Computed values

| compound | space group | case | method | remark | result |
|---|---|---|---|---|---|
| the aqueous conversion of [Ta(C2H4O2)(OH)3(H2O)] (octahedral, singlet, ligand bound by 2 alcohol O) to [Ta(C2H5O2)(OH)4(H2O)] (octahedral, singlet, ligand bound by 1 alcohol O, protonated at alcohol O) | - | balanced by liquid water; ligand, in any protonation state: ethylene glycol | ωB97M-V/SMD//B3LYP-D4 with 12 explicit outer waters and a learned potential's vibrations | not checked against measurements; unsure by about 10 kJ/mol | ΔG° at 25 °C 10.0 kJ mol⁻¹ |
| C | Fd-3m | interstitial Na | HSE06 hybrid DFT | the carriers may be the host's own; a lower state may be missing; this method missed its lab check on levels | PL FWHM (300 K, hole capture, initial charge 0) 0.72 eV |
| Ir | Fm-3m | under a constant hydrostatic tension of 2 GPa, in tension along [100], other stresses relaxed, stress and strain counted from the hydrostatic state | r2SCAN meta-GGA | past the first instability in r2SCAN | relative change in volume ΔV/V_0 under 12.5% tensile strain 6.4 %; relative change in volume ΔV/V_0 under 15% tensile strain 7.6 %; relative change in volume ΔV/V_0 under 17.5% tensile strain 8.8 %; relative change in volume ΔV/V_0 under 20% tensile strain 10.1 %; relative change in volume ΔV/V_0 under 22.5% tensile strain 11.4 %; relative change in volume ΔV/V_0 under 25% tensile strain 12.6 % |
| low-density amorphous InGaZnO4 (5.24 g/cm³) | - | Zn atom (neighbours O at 1.87, 1.90 and 1.92 Å; nearest metal Ga at 3.15 Å; 2.96 Å from the defect) at an O vacancy (charge +2; the missing O was bonded to 1 In and 2 Zn; nearest metals Zn at 2.2 Å, In at 2.4 Å, Zn at 3.0 Å, Ga at 3.1 Å and Ga at 3.2 Å) | HSE06 on r2SCAN geometries | such values missed their lab check; a learned potential made the glass | zinc-67 quadrupolar coupling C_Q 53.5 MHz; quadrupolar asymmetry parameter η_Q 0.17 |
| single added Cu atom in borophosphosilicate glass of composition B:P:Si = 3:2:14 | - | total charge 0, sample mean over the set of cells | r2SCAN meta-GGA | the glass is a bond-switching model | q_Bader(Cu) at the starting point of migration 0.85 e; total spin moment at the initial state (IS) of the hop 1 μ_B; distance from Cu to its nearest atom at the start of migration 1.89 Å; network deformation energy of the glass in the initial configuration of the diffusion hop 4.17 eV |
| AlSb | - | tin dopant on an aluminum site (SnAl) | r2SCAN+rVV10 with HSE06 band edges | a further charge may be stable; this method missed its lab check | highest stable charge q 1 e; q_min (lowest stable charge state) 0.00 e |
| H-Si(111) surface with each top Si atom singly terminated | - | etch step (*Si)SiHCl2 + HCl(g) → *SiH + SiHCl3(g) (HCl breaking the last Si-Si back bond), periodic slab with a lateral area of 1.15 nm² | HSE06-D3(BJ)//r2SCAN+rVV10 with a ωB97M-V cluster correction | r2SCAN+rVV10 missed its lab check on barriers | activation energy from the adsorbed state 1.80 eV; transition state energy E_TS referenced to the free reactants 1.59 eV; ΔE‡_rev (adsorbed products → TS) 2.46 eV; effective barrier (largest energy rise from an earlier to a later state along the pathway, including desorption) 1.80 eV |
| interstitial Al in amorphous SiBCN containing 8% H | - | net charge +3, Fermi energy at midgap, cell average over ground-state sites | HSE06 on r2SCAN geometries | not checked against measurements; the glass is a bond-switching model; the guest binds to a flaw of the glass in some cells; the glass settled further in some cells | formation energy with μ_Al set to the energy of an isolated Al atom -3.37 eV |
| isolated neutral Tc–Pt diatomic system | - | lowest-energy state found, separate α and β spatial orbitals | scalar-relativistic MP2 | less sure, as one determinant describes the pair poorly; unlike r2SCAN's | number of unpaired electrons (n_α − n_β) at r = 1.1 Å 1 |
| a free-standing (001) film of 4 cation layers cut from monoclinic (P21/c) Hf0.5Zr0.5O2 | - | Hf and Zr in alternate planes, with 2 H2O taken up on each face per 27 Å² cell | LDA on r2SCAN+rVV10 geometries | the same calculation in r2SCAN+rVV10 missed its lab check | surface energy γ (mean of both faces, relative to the crystal and free H2O at 0 K) -0.40 J m-2; ΔE_ads per H2O vs. the bare slab (exothermic if negative) -1.894 eV |
| bare RuAl(110) | - | C atom (bonded to H, C and N, and to Ru of the surface; one of 2 alike) of intact adsorbed pyrrole, coverage 1.00 per nm² | r2SCAN on r2SCAN+rVV10 geometries | - | Q_Bader of C (ground state) 0.07 e; net Bader charge of the core-ionized carbon atom, core-hole charge included -0.84 e; core-hole-induced increase in the adsorbate's Bader electron count (overestimates CT) 0.80 |
| NTa | P-6m2, #187 | ruthenium diffusion by exchange with a vacancy, substitutional on the N site, paired with V_N | RPBE on r2SCAN geometries | not checked against measurements; may not be converged with the cell's size | binding energy of the solute–vacancy pair (positive values mean binding) 2.23 eV |
| pristine Cu(111) | - | reaction Hf(NMe2)4 → Hf(NMe2)3* + NMe2* (Hf(NMe2)4 = tetrakis(dimethylamido)hafnium) at a full inhibitor layer of butylphosphonic acid (bound by BuPO3H2 → PC4H10O3* + ½ H2; 5.4 per nm²), less one molecule per cell,, lateral cell area 1.48 nm², under 10 Pa of gas | transition-state theory on r2SCAN+rVV10 | not checked against measurements; a surface atom is drawn up, over an unknown barrier; from a constrained structure, not a true saddle; the final products' energy is unknown; the inhibitors move aside, over an unknown barrier; the reference layer relaxed to a lower form; with estimated vibrations | log₁₀ of the net reaction rate per surface site (s⁻¹) at 150 °C, side reactions ignored -45.6; log₁₀ of the net reaction rate per surface site (s⁻¹) at 250 °C, side reactions ignored -37.9; log₁₀ of the net reaction rate per surface site (s⁻¹) at 350 °C, side reactions ignored -32.7 |
| H segregated at the fcc Rh Σ5 (310)[001] symmetric tilt GB | - | at interstitial sites, 1.09 atoms nm⁻² of solute | r2SCAN meta-GGA | - | shortest H–Rh interatomic distance 1.84 Å; Q_Bader of solute H -0.12 e; segregation-induced normal expansion of the grain boundary, relative to the undecorated boundary 0.02 Å |
| monoclinic HfO2 | P21/c, #14 | iron dopant on a hafnium site (FeHf), lowest-energy structure taken separately for each charge | r2SCAN meta-GGA | the supercell may bias an open shell's anisotropy; not checked against measurements | dΔE_f/dε for (001) in-plane biaxial strain (positive in tension), q = -2, ε_F = 0 at the VBM -69 meV/%; slope of defect formation energy vs. tensile strain, uniaxial stress along [100], charge -2, Fermi level at the valence band edge -97 meV/% |
| Hf0.5Zr0.5O2 in the polar orthorhombic phase (space group Pca2_1, No. 29) with uncompensated V_O on 1.56% of O sites | - | zero stress, one Hf16Zr16O63 SQS supercell, best unconstrained minimum-energy path found for switching 32 f.u. | HSE06 on r2SCAN+rVV10 geometries | the saddle is unconfirmed | calculated energy gap (at the transition state) 2.60 eV |
| reaction SiCl2F2(a) → SiCl2F(a) + F(a) on RhSi(011) in the MnP structure with Si termination (axes b < a < c) | - | - | rev-vdW-DF2 | this method missed its lab check; further bonds break past the saddle | reaction barrier measured from the adsorbed reactant 0.81 eV; energy of the activated complex relative to the reactant in the gas phase 0.44 eV |
| removal of one fluorine atom from an isolated AsF4 molecule to leave AsF3 | - | - | ωB97M-V//ωB97X-D3(BJ) | not checked against measurements | dissociation energy at 0 K 1.43 eV |
| non-crystalline Ga2O3 | - | O atom (bonded to 3 Ga; 2.43 Å from the defect) at an O vacancy holding two H (charge +2; as one H on metal and a hydroxyl; the missing O was bonded to 3 Ga; nearest metals Ga at 1.8 Å, Ga at 1.9 Å, Ga at 2.4 Å, Ga at 3.1 Å and Ga at 3.5 Å) | HSE06 on r2SCAN geometries | such values missed their lab check; a learned potential made the glass | oxygen-17 quadrupolar coupling C_Q 6.59 MHz |
| W | Im-3m | free-standing 1.28 nm diameter [110] nanowire, 36 atoms per repeat | PBEsol on rescaled r2SCAN geometries | this method missed its lab check on elements' work functions | WF 4.28 eV |
| 3-hexyne adsorbed on amorphous SiO2 with 4.1 OH per nm² | - | non-dissociative adsorption, θ = 0.69 nm⁻² | ωB97M-V//r2SCAN+rVV10 | the same calculation in r2SCAN+rVV10 missed its lab check; one small patch, and a learned potential made the glass; the surface is metastable, as it has a lower form | adsorption energy, negative when adsorption is favourable -0.86 eV |
| β-Si3N4 (0001) surface with NH2 and NH densities of 6.0 and 6.0 nm⁻², respectively | - | reaction N-AlEt2* + NH3 → N-AlEt(NH2)* + C2H6 (co-reactant's ligand exchange; following N-H* + AlEt3 → N-AlEt2* + C2H6; the grafted Al is bonded to one N and two NH2 of the surface), 1.50 nm² slab cell | r2SCAN+rVV10 | - | difference in zero-point energy between the transition state and the adsorbed state -0.02 eV; ZPE correction to the transition state energy, referenced to the separated reactants 0.05 eV; change in zero-point energy on adsorption, before reaction 0.07 eV; change in zero-point energy from the separated reactants to the separated products 0.08 eV |
| gas-phase dissociative electron attachment e⁻ + AsH2Et → AsHEt⁻ + H | - | - | ωB97M-V//ωB97X-D3(BJ) | not checked against measurements | minimum energy thermochemically required for the reaction at 0 K 2.11 eV |
| (211)-oriented BaF2 surface | Fm-3m, #225 | fluorite, relaxed 1×1 slab, thickness 16.4 Å, interlayer spacing at the cut 1.26 Å, mixed Ba–F termination on both faces | r2SCAN meta-GGA | on a k-mesh that may miss the band edges | calculated slab E_g (incl. surface states) 6.21 eV |